First-principles data

Formula; Space group; Functional; Result
AgZnSiO2(BO3); #82; r²SCAN; "ρ 3.59 g/cm³; decomposition energy (negative if stable) 105 meV atom⁻¹; atomisation energy per atom 5.30 eV atom⁻¹"
PdTa4Te4; #55; rev-vdW-DF2; "ρ 9.39 g/cm³; decomposition energy (negative if stable) 119 meV atom⁻¹; DOS(EF) 0.73 per eV per atom"